Simulation summary

BaCuAs in #198, (001) face, 13.2 Å thick film
functional: mTASK
electron affinity: 0.8 eV

Cd2ZnSSe2 in P3m1, (11-20) surface, 10.3 Å film
functional: r2SCAN meta-GGA
electron affinity: 4.1 eV

LuOBr in #166, atomically thin sheet, number of layers: 2
functional: DFT-LDA
electron affinity: 3.7 eV

CdO in #194, (0001) face, 4.7 Å thick film
functional: TASK
electron affinity: 3.2 eV

Pb2HgS3 in #12, (100) face, 12.0 Å thick film
functional: DFT-LDA
electron affinity: 3.8 eV

Rb2CaCl2I2 in #139, (100) face, 10.6 Å thick film
functional: DFT (PBEsol)
electron affinity: 1.7 eV

SrO4Cl2, neutral v_O in a sheet, supercell of 28 atoms
functional: WC
remark: doubtful
electron affinity: 2.5 eV

UO2Br, atomically thin sheet
functional: HSE06 hybrid DFT
electron affinity: 5.6 eV

KAuSe in Cmcm, (010) surface, 12.2 Å film
functional: HSE06 hybrid DFT
electron affinity: 2.1 eV

SrMnZrN3, (110)-oriented slab, film thickness ~9 Å, plane indexed on the ordered lattice, Ba replacing the outermost Sr atoms
functional: DFT (PBEsol)
electron affinity: 2.5 eV

AuGaSe2 in P42/m, (101) surface, 4.4 Å film
functional: EV93
electron affinity: 3.1 eV

SnGe2Te3 in #156, atomically thin sheet, number of layers: 1
functional: TASK
remark: doubtful
electron affinity: 3.1 eV